DFT results

| Compound | Space group | System | Method | Remark | Result |
|---|---|---|---|---|---|
| YHOS(010) surface | P21/m | 9.7 Å thick film | r2SCAN+D3(BJ)-ATM | - | ionization energy 5.10 eV |
| Hf2Pt3Ni3 | Pmmm | - | WC | doubtful: the average over energy may be far from the value at the Fermi level itself, and can even change the other way | density of states within about 0.4 eV of the Fermi level 0.264 states/eV per atom |
| Y5NiAu4(101) surface | P4/mmm | 13.8 Å thick film | HSE06 | - | calculated band gap 0.00 eV |
| SnGe6Si | Cm | neutral Sn vacancy (next to 2 Ge and 2 Si), supercell size: 32 atoms, reference: pure elements | PBEsol | - | formation energy 2.64 eV |
| Ir4Rh | R-3m | (10-11) surface, 9.3 Å film | mBEEF | - | density of states within about 0.2 eV of the Fermi level 1.220 states/eV per atom |
| Co2ZrTi2Ge4 | C2/m | - | r2SCAN | - | mean distance from Ti to its 6 nearest neighbours 2.718 Å; mean distance from Zr to its 6 nearest neighbours 2.778 Å |
| Ti6Pb2O(10-10) surface | P-3m1 | 5.1 Å thick film | PBEsol+DMFT | - | calculated band gap 0.00 eV |
| Y2Nb2C3 | P-1 | - | r2SCAN+D3(BJ)-ATM | - | density of states within about 0.4 eV of the Fermi level 0.422 states/eV per atom |
| LuScS2Br2 | - | Te-on-Br substitution (next to 2 Lu) in a sheet, 1 in every 12 substituted | HSE06 | - | substitution energy 2.70 eV |
| Co3PtNi2(11-20) surface | P3m1 | 7.7 Å thick film | r2SCAN | - | surface energy 2.11 J/m2 |
| Ba2ZnO3 | C2/c | Ca-on-Ba substitution (site 1 of 2), 1 in every 8 substituted | r2SCAN | - | lattice constant a 5.831 Å; lattice constant b 11.26 Å; lattice constant c 12.44 Å; mean distance from the doped site to its 6 nearest neighbours 2.573 Å; change in volume per atom -2.474 % |
| ZnV2O4 | I41/amd | - | PBEsol+DMFT | not the ground state | largest lasting moment of a d shell in the paramagnet 1.896 μB; largest instantaneous moment of a d shell 2.132 μB |
| Y2Mg3SiGe | P-1 | - | r2SCAN | - | formation energy -0.52 eV/atom |
| Ti2V2W3 | R-3m | (10-11) surface, 7.5 Å film | r2SCAN | - | density of states within about 0.2 eV of the Fermi level 0.776 states/eV per atom; spin polarisation near the Fermi level -11.26 %; largest spin moment on one atom 2.044 μB |
| In5Ga3P4As4 | Cm | neutral Ga-on-In antisite (site 2 of 5), 32-atom cell, from the pure elements | r2SCAN | - | formation energy -0.12 eV |
| In4HgTe3 | P2/c | As substituting for Te (site 2 of 3), 1 in 12 | vdW-DF2 | - | density of states within about 0.4 eV of the Fermi level 0.376 states/eV per atom |